Q: What does r²SCAN give for potassium sodium indium fluoride (KNa2InF6) [R3]?
A: The Bader volume averaged over K sites is 19.3 Å^3, the Bader volume averaged over Na sites is 8.4 Å^3, the Bader volume averaged over In sites is 11.6 Å^3 and the Bader volume averaged over F sites is 17.5 Å^3.

Q: What does r²SCAN give for lanthanum iridium tin phosphide (LaIr2SnP) [P4/nmm]?
A: The interband ε2 at 0.5 eV is 33, the interband ε2 at 0.75 eV is 26, the interband ε2 at 1 eV is 27, the interband ε2 at 1.25 eV is 25, the interband ε2 at 1.5 eV is 17 and the interband ε2 at 2 eV is 13.

Task: estimate the r²SCAN result for cesium sodium titanium oxide (CsNa3TiO4) [P-1].
Answer: band gap pressure coefficient 92.0 meV/GPa, theoretical dE_g/d ln V -4.28 eV, theoretical volume deformation potential of the minimum direct band gap -4.32 eV and K 46.5 GPa

Task: estimate the r²SCAN result for Mg3In7 [C2/m].
Answer: real part of the relative permittivity at 633 nm -41 and imaginary part of the dielectric constant at a wavelength of 633 nm 17